HISS gives the point defect Ti_Hf in ferroelectric orthorhombic HfO2 (spin magnetic moments of 1 and 0 μB in charge states +1 and 0, respectively) (remark: the same atoms are lower as another defect; such values missed their lab check) a free-to-bound emission linewidth at 0 K (electron capture in charge state +1) of 0.56 eV.